Relaxed structures from a DFT study of the aqueous equilibrium [Pd(C2H4NO2)(H2O)2]⁺ ⇌ [Pd(C2H4NO2)(OH)(H2O)] + H⁺; ligand, in any protonation state: glycinate

They can include metastable forms and fragments. Learned potentials proposed many of the starting structures.

A dissolved species (2 C, 7 H, 1 N, 4 O and 1 Pd atoms, singlet), relaxed in B3LYP-D4 in a continuum of water:
15
pbc="F F F"
Pd 0.893 -0.363 0.038
N -1.064 -0.586 0.496
C -1.809 0.623 0.062
C -0.898 1.845 -0.015
O 0.374 1.611 -0.06
O -1.383 2.98 -0.072
H -1.467 -1.43 0.079
H -1.133 -0.702 1.512
H -2.199 0.451 -0.952
H -2.66 0.821 0.728
O 1.384 -2.284 0.143
O 2.929 0.005 -0.376
H 0.583 -2.829 0.169
H 3.068 0.66 -1.081
H 3.383 -0.803 -0.673

A dissolved species (2 C, 9 H, 1 N, 5 O and 1 Pd atoms, singlet), relaxed in B3LYP-D4 in a continuum of water:
18
pbc="F F F"
Pd 0.916 -0.648 -0.366
N 0.143 0.589 1.049
C -1.312 0.506 1.311
C -2.208 1.085 0.209
O -3.438 0.978 0.4
O -1.673 1.659 -0.791
H 0.641 0.395 1.924
H 0.391 1.553 0.799
H -1.54 1.065 2.234
H -1.586 -0.543 1.485
O 0.473 0.757 -1.847
O 1.337 -2.049 0.958
O 1.693 -1.949 -1.835
H -0.362 1.215 -1.487
H 1.16 1.441 -1.912
H 0.863 -1.892 1.789
H 2.272 -1.502 -2.477
H 2.232 -2.659 -1.445

A dissolved species (2 C, 7 H, 1 N, 4 O and 1 Pd atoms, singlet), relaxed in B3LYP-D4 in a continuum of water:
15
pbc="F F F"
Pd 0.216 -0.767 0.515
N 0.805 0.938 -0.402
C -0.389 1.675 -0.888
C -1.58 0.744 -1.093
O -1.52 -0.405 -0.499
O -2.553 1.113 -1.759
H 1.409 0.676 -1.188
H 1.37 1.529 0.215
H -0.685 2.408 -0.123
H -0.165 2.219 -1.815
O -0.53 -2.511 1.442
O 1.918 -1.126 1.474
H 0.184 -3.028 1.854
H 2.492 -0.346 1.439
H -0.973 -3.119 0.825

A dissolved species (2 C, 7 H, 1 N, 4 O and 1 Pd atoms, singlet), relaxed in B3LYP-D4 in a continuum of water:
15
pbc="F F F"
Pd 0.034 -0.233 0.962
N 0.723 0.04 -0.961
C -0.355 0.665 -1.764
C -1.728 0.416 -1.153
O -1.753 0.041 0.093
O -2.755 0.607 -1.808
H 0.97 -0.876 -1.348
H 1.573 0.608 -0.995
H -0.337 0.315 -2.805
H -0.206 1.756 -1.771
O 1.921 -0.467 1.836
O -0.708 -0.505 2.795
H 1.834 -0.743 2.766
H -1.675 -0.47 2.743
H 2.462 -1.154 1.409

A dissolved species with 12 outer waters (2 C, 31 H, 1 N, 16 O and 1 Pd atoms, singlet), relaxed in B3LYP-D4 in a continuum of water:
51
pbc="F F F"
Pd -0.33 -0.179 -0.198
N 0.069 1.474 -1.282
C -1.188 2.141 -1.687
C -2.369 1.701 -0.837
O -2.197 0.638 -0.117
O -3.443 2.315 -0.871
H 0.638 1.269 -2.122
H 0.625 2.089 -0.662
H -1.087 3.235 -1.644
H -1.425 1.869 -2.727
O -0.853 -1.796 1.044
O 1.545 -0.876 -0.271
H -0.043 -2.315 1.284
H 1.955 -0.84 -1.157
H -1.492 -2.429 0.588
O -2.067 -1.051 3.439
H -1.585 -1.354 2.635
H -2.273 -1.862 3.927
O 3.307 -0.601 -2.509
H 3.975 -0.134 -1.943
H 3.778 -1.334 -2.933
O -2.573 -3.375 -0.159
H -3.479 -3.049 0.094
H -2.527 -4.284 0.174
O -4.977 -2.32 0.516
H -5.485 -2.851 1.148
H -4.707 -1.504 1.019
O 4.933 0.78 -0.804
H 4.354 0.761 0.002
H 5.747 0.321 -0.546
O 1.607 2.998 0.707
H 2.224 3.666 0.373
H 2.176 2.231 0.966
O 1.456 0.928 -3.782
H 1.872 1.717 -4.161
H 2.201 0.397 -3.411
O -4.084 -0.089 1.77
H -3.471 0.231 1.069
H -3.473 -0.419 2.468
O 1.645 -2.715 1.531
H 1.946 -3.593 1.256
H 1.756 -2.107 0.733
O 3.054 -1.1 3.308
H 3.91 -1.497 3.533
H 2.602 -1.772 2.745
O 3.057 0.724 1.166
H 2.46 0.127 0.615
H 3.172 0.219 2.002
O -3.785 4.546 -2.47
H -3.516 5.306 -1.933
H -3.636 3.765 -1.887
